{"compound": "trigonal Al2La6S14Si", "space_group": "P3, No. 143", "system": "hole carriers", "method": "r2SCAN + SOC", "absolute Seebeck coefficient S(T = 600 K) at doping level N = 1e+18 cm⁻³ [μV K⁻¹]": 620, "absolute Seebeck coefficient S(T = 600 K) at doping level N = 1e+19 cm⁻³ [μV K⁻¹]": 423, "absolute Seebeck coefficient S(T = 600 K) at doping level N = 1e+20 cm⁻³ [μV K⁻¹]": 234, "absolute Seebeck coefficient S(T = 600 K) at doping level N = 1e+21 cm⁻³ [μV K⁻¹]": 84}
{"compound": "Ca3La4O9", "space_group": "R3", "system": "electrons", "method": "r2SCAN + SOC", "absolute Seebeck coefficient S(T = 600 K) at doping level N = 1e+18 cm⁻³ [μV K⁻¹]": -538, "absolute Seebeck coefficient S(T = 600 K) at doping level N = 1e+19 cm⁻³ [μV K⁻¹]": -341, "absolute Seebeck coefficient S(T = 600 K) at doping level N = 1e+20 cm⁻³ [μV K⁻¹]": -158, "absolute Seebeck coefficient S(T = 600 K) at doping level N = 1e+21 cm⁻³ [μV K⁻¹]": -25}
{"compound": "tetragonal Cd2OTe", "space_group": "I-42d, No. 122", "system": "hole carriers", "method": "r2SCAN + SOC", "remark": "The undoped crystal's own electrons and holes change the coefficient by 10 μV/K or more up to 10²⁰ per cm³ at 300 K, up to 10²⁰ at 600 K and up to 10²¹ at 900 K, and the second set's often at heavier doping and lower temperature too. Those values, of which some even have their sign reversed, hang on the gap, and on giving electrons and holes the same relaxation time. r2SCAN usually makes a gap too narrow. HSE06 gives these bands a gap of 0.41 eV", "absolute Seebeck coefficient S(T = 600 K) at doping level N = 1e+18 cm⁻³ [μV K⁻¹]": -66, "absolute Seebeck coefficient S(T = 600 K) at doping level N = 1e+19 cm⁻³ [μV K⁻¹]": -40, "absolute Seebeck coefficient S(T = 600 K) at doping level N = 1e+20 cm⁻³ [μV K⁻¹]": 191, "absolute Seebeck coefficient S(T = 600 K) at doping level N = 1e+21 cm⁻³ [μV K⁻¹]": 151}
{"compound": "orthorhombic Li5N4Re", "space_group": "Pmmn, No. 59", "system": "n-type conduction", "method": "HSE06 + SOC", "absolute Seebeck coefficient S(T = 600 K) at doping level N = 1e+18 cm⁻³ [μV K⁻¹]": -684, "absolute Seebeck coefficient S(T = 600 K) at doping level N = 1e+19 cm⁻³ [μV K⁻¹]": -486, "absolute Seebeck coefficient S(T = 600 K) at doping level N = 1e+20 cm⁻³ [μV K⁻¹]": -292, "absolute Seebeck coefficient S(T = 600 K) at doping level N = 1e+21 cm⁻³ [μV K⁻¹]": -126}
{"compound": "cubic N12P6SeZn4", "space_group": "I-43m, No. 217", "system": "n-type conduction", "method": "r2SCAN + SOC", "absolute Seebeck coefficient S(T = 600 K) at doping level N = 1e+18 cm⁻³ [μV K⁻¹]": -559, "absolute Seebeck coefficient S(T = 600 K) at doping level N = 1e+19 cm⁻³ [μV K⁻¹]": -362, "absolute Seebeck coefficient S(T = 600 K) at doping level N = 1e+20 cm⁻³ [μV K⁻¹]": -180, "absolute Seebeck coefficient S(T = 600 K) at doping level N = 1e+21 cm⁻³ [μV K⁻¹]": -90}
{"compound": "orthorhombic Ag2O4Se", "space_group": "Fddd, No. 70", "system": "hole carriers", "method": "r2SCAN + SOC", "remark": "The undoped crystal's own electrons and holes change the coefficient by 10 μV/K or more up to 10¹⁸ per cm³ at 600 K and up to 10¹⁹ at 900 K, and the second set's often at heavier doping and lower temperature too. Those values, of which some even have their sign reversed, hang on the gap, and on giving electrons and holes the same relaxation time. r2SCAN usually makes a gap too narrow. HSE06 gives these bands a gap of 2.16 eV", "absolute Seebeck coefficient S(T = 600 K) at doping level N = 1e+18 cm⁻³ [μV K⁻¹]": 785, "absolute Seebeck coefficient S(T = 600 K) at doping level N = 1e+19 cm⁻³ [μV K⁻¹]": 623, "absolute Seebeck coefficient S(T = 600 K) at doping level N = 1e+20 cm⁻³ [μV K⁻¹]": 424, "absolute Seebeck coefficient S(T = 600 K) at doping level N = 1e+21 cm⁻³ [μV K⁻¹]": 226}
{"compound": "CsNdS2", "space_group": "R-3m", "system": "electrons", "method": "r2SCAN + SOC", "absolute Seebeck coefficient S(T = 600 K) at doping level N = 1e+18 cm⁻³ [μV K⁻¹]": -612, "absolute Seebeck coefficient S(T = 600 K) at doping level N = 1e+19 cm⁻³ [μV K⁻¹]": -414, "absolute Seebeck coefficient S(T = 600 K) at doping level N = 1e+20 cm⁻³ [μV K⁻¹]": -223, "absolute Seebeck coefficient S(T = 600 K) at doping level N = 1e+21 cm⁻³ [μV K⁻¹]": -75}
{"compound": "AgScSnS4", "space_group": "Imma", "system": "holes", "method": "HSE06 + SOC", "absolute Seebeck coefficient S(T = 600 K) at doping level N = 1e+18 cm⁻³ [μV K⁻¹]": 664, "absolute Seebeck coefficient S(T = 600 K) at doping level N = 1e+19 cm⁻³ [μV K⁻¹]": 467, "absolute Seebeck coefficient S(T = 600 K) at doping level N = 1e+20 cm⁻³ [μV K⁻¹]": 276, "absolute Seebeck coefficient S(T = 600 K) at doping level N = 1e+21 cm⁻³ [μV K⁻¹]": 120}
{"compound": "BiBO3", "space_group": "P21/c", "system": "electrons", "method": "HSE06 + SOC", "absolute Seebeck coefficient S(T = 600 K) at doping level N = 1e+18 cm⁻³ [μV K⁻¹]": -793, "absolute Seebeck coefficient S(T = 600 K) at doping level N = 1e+19 cm⁻³ [μV K⁻¹]": -595, "absolute Seebeck coefficient S(T = 600 K) at doping level N = 1e+20 cm⁻³ [μV K⁻¹]": -396, "absolute Seebeck coefficient S(T = 600 K) at doping level N = 1e+21 cm⁻³ [μV K⁻¹]": -199}
{"compound": "orthorhombic Ba2S5ZnZr", "space_group": "Cmc21, No. 36", "system": "hole carriers", "method": "r2SCAN + SOC", "remark": "The undoped crystal's own electrons and holes change the coefficient by 10 μV/K or more up to 10¹⁸ per cm³ at 900 K, and the second set's often at heavier doping and lower temperature too. Those values hang on the gap, and on giving electrons and holes the same relaxation time. r2SCAN usually makes a gap too narrow. HSE06 gives these bands a gap of 1.78 eV", "absolute Seebeck coefficient S(T = 600 K) at doping level N = 1e+18 cm⁻³ [μV K⁻¹]": 677, "absolute Seebeck coefficient S(T = 600 K) at doping level N = 1e+19 cm⁻³ [μV K⁻¹]": 479, "absolute Seebeck coefficient S(T = 600 K) at doping level N = 1e+20 cm⁻³ [μV K⁻¹]": 286, "absolute Seebeck coefficient S(T = 600 K) at doping level N = 1e+21 cm⁻³ [μV K⁻¹]": 120}
{"compound": "K2S5", "space_group": "P212121", "system": "holes", "method": "r2SCAN + SOC", "absolute Seebeck coefficient S(T = 600 K) at doping level N = 1e+18 cm⁻³ [μV K⁻¹]": 725, "absolute Seebeck coefficient S(T = 600 K) at doping level N = 1e+19 cm⁻³ [μV K⁻¹]": 527, "absolute Seebeck coefficient S(T = 600 K) at doping level N = 1e+20 cm⁻³ [μV K⁻¹]": 329, "absolute Seebeck coefficient S(T = 600 K) at doping level N = 1e+21 cm⁻³ [μV K⁻¹]": 138}
{"compound": "α-B3NdO6", "system": "n-type conduction", "method": "r2SCAN + SOC", "absolute Seebeck coefficient S(T = 600 K) at doping level N = 1e+18 cm⁻³ [μV K⁻¹]": -770, "absolute Seebeck coefficient S(T = 600 K) at doping level N = 1e+19 cm⁻³ [μV K⁻¹]": -571, "absolute Seebeck coefficient S(T = 600 K) at doping level N = 1e+20 cm⁻³ [μV K⁻¹]": -373, "absolute Seebeck coefficient S(T = 600 K) at doping level N = 1e+21 cm⁻³ [μV K⁻¹]": -174}